DFT results

Task: estimate the DFT (r2SCAN) result for FePd4Au in Pmmm (spins up-down-up-down).
Answer: net moment 0.00 μB per atom

Task: estimate the DFT (r2SCAN) result for K2CdCl4 in C2/m.
Answer: volume 27.1 Å³ per atom

Q: What does PET-MAD-S 1.6 (machine-learned potential) give for Y4Cu4Se3STe4 in Pm?
A: The energy of formation is -1.23 eV per atom.

Q: What does HSE06+D3 give for C8H16N2O8S2 in P-1 (at 6 GPa)?
A: The calculated band gap is 4.29 eV.

Q: What does PET-OMat-S (machine-learned potential) give for Ga6BP6Sb in R3m?
A: The elastic constant C44 is 38.11 GPa, the Poisson's ratio (Hill average) is 0.265, the Vickers hardness (empirical estimate) is 6.124 GPa, the longitudinal speed of sound in a polycrystal is 5.468 km/s, the transverse speed of sound in a polycrystal is 3.092 km/s and the elastic Debye temperature is 373.5 K.

Task: estimate the hybrid DFT (HSE06) result for ZrTi2Ta6 in C2/m.
Answer: calculated band gap 0.00 eV

Q: What does vdW-DF2 give for Ta3Si in I-4?
A: The volume is 17.9 Å³ per atom.

Q: What does SevenNet-l3i5 (machine-learned potential) give for Ti2FeIr2PdZnGa in I212121 (+2.4% uniaxial strain along [100])?
A: The energy relative to the unstrained cell is 1.016 meV/atom and the uniaxial stress, positive in tension is 0.833 GPa.

Task: estimate the HSE06+BSE result for BaAg2C2O6 in P-3.
Answer: binding energy of the lowest direct exciton 1.215 eV, energy of the lowest bright exciton 3.507 eV and refractive index at 589 nm with excitons 1.827

Q: What does N12 give for C10H8As3O6V in C2 (remark: doubtful: it includes the strain energy of another functional's geometry)?
A: The energy of formation is -0.22 eV per atom.

Q: What does DFT (r2SCAN) give for CaLaLiIn in P-43m?
A: The density is 4.200 g/cm³, the mean distance to the nearest neighbour is 3.317 Å and the lattice constant a is 7.806 Å.

Task: estimate the DFT (r2SCAN) result for SrFeN2 in Cmce.
Answer: density of states within about 0.4 eV of the Fermi level 0.611 states/eV per atom

Q: What does PET-OMat-S (machine-learned potential) give for Nb8Os in I4/mmm?
A: The elastic constant C44 is 31.90 GPa, the Poisson's ratio (Hill average) is 0.396, the longitudinal speed of sound in a polycrystal is 5.061 km/s, the transverse speed of sound in a polycrystal is 2.101 km/s and the elastic Debye temperature is 271.0 K.

Q: What does SevenNet-l3i5 (machine-learned potential) give for Au5In in P-62m?
A: The volume is 18.8 Å³ per atom.

Q: What does rVV10 give for C2N4O4Te3 in C2/c (+1.2% uniaxial strain along [010]) (remark: doubtful: the cell isn't fully relaxed)?
A: The energy relative to the unstrained cell is 0.504 meV/atom and the uniaxial stress, positive in tension is 0.724 GPa.

Q: What does rVV10 give for C3H6NSb in C2/c (remark: without LO-TO splitting)?
A: The top optical phonon is 3091 cm⁻¹.